Computed values

- La<sub>2</sub>Zn<sub>2</sub>O<sub>5</sub> (C2/c, No. 15), (010) surface: r2SCAN specific surface energy 1.0 J m-2
- zinc azide (Zn(N<sub>3</sub>)<sub>2</sub>) (P2<sub>1</sub>/c, No. 14), (011) surface: r2SCAN+rVV10 specific surface energy 0.2 J m-2
- NiAs-type magnesium telluride, (10-11) surface: r2SCAN+rVV10 specific surface energy 0.6 J m-2
- Ca$_2$LaO$_6$Ru (Pc), (1 1 1) slab: r2SCAN specific surface energy 1.2 J m-2
- Mn<sub>5</sub>Ir (Cmmm, No. 65), (110) surface: r2SCAN specific surface energy 2.0 J m-2
- SrZn<sub>2</sub>As<sub>2</sub> (Pnma, No. 62), (201) surface: r2SCAN specific surface energy 0.7 J m-2
- Ga<sub>16</sub>Te<sub>8</sub>Se<sub>31</sub>S (Cm, No. 8), (20-1) surface: r2SCAN specific surface energy 0.2 J m-2
- In<sub>7</sub>SbSe<sub>20</sub> (Cm, No. 8), (001) surface: r2SCAN+rVV10 specific surface energy 0.2 J m-2
- YWB4 (Pbam), (110) surface: r2SCAN+rVV10 specific surface energy 3.0 J m-2
- Y<sub>2</sub>Al<sub>3</sub>Si<sub>4</sub> (Cmce, No. 64), (041) surface: r2SCAN specific surface energy 0.9 J m-2
- Mn5Si3-type Y<sub>5</sub>Si<sub>3</sub>, (10-12) surface: r2SCAN specific surface energy 1.2 J m-2
- luzonite Ga<sub>3</sub>AlAs<sub>4</sub> (P-43m, No. 215), (100) surface: r2SCAN+rVV10 specific surface energy 1.1 J m-2
- Cu15Si4 (I-43d), (110) surface: r2SCAN specific surface energy 1.6 J m-2
- Ag<sub>16</sub>Mg<sub>7</sub>HgGe<sub>8</sub>O<sub>32</sub> (I-4, No. 82), (101) surface: r2SCAN (remark: may be polar) specific surface energy 0.8 J m-2
- Sr<sub>2</sub>InTaO<sub>6</sub> (P2<sub>1</sub>/c, No. 14), (11-1) surface: r2SCAN specific surface energy 1.3 J m-2
- Ag<sub>3</sub>SnTe<sub>4</sub> (I-42m, No. 121), (103) surface: r2SCAN (remark: perhaps lowered by a distortion) specific surface energy 0.3 J m-2
- Zr4NbGa3 (I4/mcm), (100) surface: r2SCAN specific surface energy 1.9 J m-2
- V20Si4C7P (Cmm2), (130) surface: r2SCAN specific surface energy 3.1 J m-2
- rhodium silicide (RhSi) (P2<sub>1</sub>/c, No. 14), (10-2) surface: r2SCAN specific surface energy 1.5 J m-2
- ZrMoP (P-62m, No. 189), (11-21) surface: r2SCAN specific surface energy 2.2 J m-2
- Heusler Ni<sub>2</sub>NbGa, (111) surface, non-spin-polarized: PBEsol specific surface energy 2.1 J m-2
- La<sub>4</sub>PdCu<sub>3</sub> (Pm, No. 6), (101) surface: r2SCAN specific surface energy 0.9 J m-2
- Hg<sub>27</sub>S<sub>26</sub>Br (F-43m, No. 216), (110) surface: r2SCAN specific surface energy 0.2 J m-2
- YZr2N3 (C2/m), (10-1) surface: r2SCAN specific surface energy 1.4 J m-2